Simulation summary

formula; symmetry; system; method; volume per atom [A^3/atom]
Ca3Cd2As4; C2/m, monoclinic; -; SOGGA; 23.0
CuAu3Ag2In4Sn2; Pmm2; -; PET-MAD-S 1.6 (machine-learned potential); 22.3
Sr2Co3O5; Cmmm, orthorhombic; -; DFT (r2SCAN); 13.2
SrPbSn2O6; I-42m, tetragonal; under biaxial strain of -1.5% in the (100) plane; hybrid DFT (HSE06); 13.1
Hg3MgS2Se2; Cmm2; -; LAK; 28.1
PbHg4S2Se3; Imm2, orthorhombic; -; DFT (PBEsol); 29.3
HgZn5Se4Te2; P31m; -; DFT (PBEsol); 25.2
CsInSe; P4/nmm; -; DFT-LDA; 34.3